First-principles data

| compound | symmetry | theory | plasma frequency [eV] | rms Fermi velocity [×10⁵ m/s] | resistivity times mean free path [×10⁻¹⁶ Ω m²] | lowest plasma frequency [eV] | highest plasma frequency [eV] | resistivity times mean free path along best axis [×10⁻¹⁶ Ω m²] |
|---|---|---|---|---|---|---|---|---|
| Al₅MnSc | No. 123 | r2SCAN meta-GGA | 3.43 | 4.31 | 19.4 | 3.23 | 3.82 | 15.8 |
| Bi₅In₃Ba₂ | No. 72 | r²SCAN+rVV10 | 2.34 | 4.75 | 47.3 | 0.76 | 3.51 | 22.5 |